Calculated properties

PET-OMat-S (machine-learned potential) predicts that monoclinic FeMnNi2Pt2 (space group P2, #3) (remark: doubtful) has a ΔEf of -0.12 eV per atom.